Simulation summary

Formula	Symmetry	System	observed	Functional	Remark	Result
AgAlSTe	Cc	-	-	DFT (r2SCAN)	-	me* 0.18 m_e
Ni2Pt2Al3Si5	Fmm2	-	-	MACE-MPA-0 (machine-learned potential)	-	atomic volume 15 A^3/atom
MnSi2 (manganese disilicide)	I4/mmm	(001) surface plane, 11.0 Å film	-	BLYP+SOC	-	workfunction 4.2 eV
CuCd2GaS4	Cm	Sn substituting for Ga, 1 in 4	-	DFT (LDA)	doubtful	total spin moment ms of the cell 0.258 μB; maximum local spin moment 0.065 μB
MgO (magnesium oxide)	P6_3mc	(11-20) surface plane, 8.1 Å film	MgO (Fm-3m): ionisation energy 6.7 eV (MIES)	BLYP	-	ionization potential 5.3 eV
Mg2IrAl3	R-3m	neutral hydrogen interstitial, 24-atom cell, from the pure elements	-	rev-vdW-DF2	doubtful: it includes the strain energy of another functional's geometry	E_f 0.6 eV
cubic Na3PSe4	I-43m	Te substituting for Se, 1 in 16	-	DFT (LDA)	doubtful: it includes the strain energy of another functional's geometry	substitutional energy 0.6 eV
Ag2Cu2TeO6	-	(010)-cut slab, about 9 Å thick (on the ordered crystal's own axes)	-	DFT (PBEsol)	not the ground state	workfunction 5.2 eV
Cu2HgSnS2Se2	C2	chlorine at the sulfur position, 1 in 8	-	hybrid DFT (HSE06)	-	substitutional energy 0.5 eV
TiSn3S4Te4	C2/m	neutral tellurium vacancy (next to 2 Sn, 1 Te and 1 Ti), 36-atom cell, from the pure elements	-	hybrid DFT (HSE06)	doubtful: it includes the strain energy of another functional's geometry	E_f 0.3 eV
ordered Sc2S0.5Te2.5(010) surface	C2/m	7.8 Å film	-	DFT (r2SCAN)	-	average nearest-neighbor distance 2.714 Å; vertical distance between the film's topmost and bottommost nuclei 7.897 Å; minimum interatomic distance 2.588 Å
Cr2Co	I4/mmm	neutral chromium on the cobalt site, 27-atom cell, Co-rich	-	MS-PBEl	doubtful: it includes the strain energy of another functional's geometry	E_f 0.8 eV
ZrPd5Ga	P4/mmm	neutral zirconium vacancy, 28-atom cell	-	DFT (r2SCAN)	-	electronic DOS in a window of about ±0.4 eV centered on the Fermi energy 0.455 states/eV per atom
K3Ta2NbO9	Cmmm	neutral oxygen vacancy (site 2 of 4), 30-atom cell	-	HLE16	doubtful	total spin moment ms of the cell 2 μB
Hf2NiP	P21/m	-	-	DFT (PBEsol)	-	unit-cell edge length a 5.132 Å; b 3.563 Å; length of lattice vector c 7.342 Å; volumetric mass density 11.75 g cm⁻³; average nearest-neighbor distance 2.458 Å; lattice angle β of the conventional cell 109.8 °
Ca3Mg2Ga4	C2/m	neutral Ga vacancy (3-fold site), 27-atom cell	-	DFT (PBEsol)	-	electronic DOS in a window of about ±0.4 eV centered on the Fermi energy 0.522 states/eV per atom
Ni6SnTe2	I4mm	(100) surface, 7.5 Å film	-	DFT (PBEsol)	-	E_surf 1.3 J/m²
A15 Ti3Ir	-	zinc at the titanium position, 16.7% Zn	-	DFT (r2SCAN)	-	⟨dNN⟩ (dopant site, 14-fold coordination) 2.886 Å; per-atom volume change ΔV/V0 -2.039 %
DyVO4 (dysprosium vanadate)	I4_1/a	(001) surface plane, 8.3 Å film	-	DFT (PBEsol)	-	average nearest-neighbor distance 1.809 Å; vertical distance between the film's topmost and bottommost nuclei 7.335 Å; minimum interatomic distance 1.687 Å
CsPSSe2	Immm	-	-	DFT (r2SCAN)	doubtful	me* 0.91 m_e
Ag4SnBi	F-43m	silicon at the bismuth position, 1 in 4	-	DFT (r2SCAN)	-	electronic DOS in a window of about ±0.4 eV centered on the Fermi energy 0.316 states/eV per atom
Rb5KAsBi	P3m1	-	-	MN12-SX	-	calculated band gap 0.2 eV
MgAg2SiTe4(100) surface	I-42m	15.7 Å film	-	hybrid DFT (HSE06)	-	E_surf 0.4 J/m²
Ba2SiSe4	Ama2	neutral barium vacancy (8-fold site), 28-atom cell	-	r2SCAN+rVV10	doubtful: the moment doesn't fit the electron count, so bands are partly filled on this k-mesh	calculated largest energy gap near the Fermi level 2.529 eV; calculated energy gap between occupied and unoccupied states 0.000 eV
CaLaPd2As2	P-3m1	neutral arsenic vacancy, 24-atom cell, from the pure elements	-	rMS-RPBEl	doubtful: it includes the strain energy of another functional's geometry	E_f 3.4 eV
Fe3Pd13	Amm2	neutral palladium vacancy (site 5 of 7), 32-atom cell	-	DFT (r2SCAN)	-	electronic DOS in a window of about ±0.4 eV centered on the Fermi energy 0.703 states/eV per atom; spin polarisation of the electronic states near the Fermi level -47.20 %; total spin moment ms of the cell 28.59 μB; maximum local spin moment 3.592 μB
Ca2CuFeO3S	P4/nmm	-	-	hybrid DFT (HSE06)	-	magnetic moment 0.6 μB/atom
Mg4IrRhGe2	P-6m2	silicon at the germanium position (next to 3 Ir), 1 in 8	-	HSE03	doubtful	electronic DOS in a window of about ±0.4 eV centered on the Fermi energy 0.217 states/eV per atom
ordered W0.6Mo0.4(010) surface	Fmmm	6.7 Å film	-	DFT (PBEsol)	-	workfunction 4.9 eV
CuIrS2	-	(11-20) film, about 14 Å thick (on the ordered crystal's own axes), with Ru for the outermost Ir	-	DFT (r2SCAN)	-	electronic DOS in a window of about ±0.2 eV centered on the Fermi energy 0.316 states/eV per atom
Ti3Ni4Si4	C2/m	-	-	hybrid DFT (HSE06)	-	calculated energy gap between occupied and unoccupied states 0.000 eV
Ca2LaAg2Ge2	R-3m	(11-20) surface, 6.8 Å film	-	DFT (PBEsol)	-	E_surf 1.0 J/m²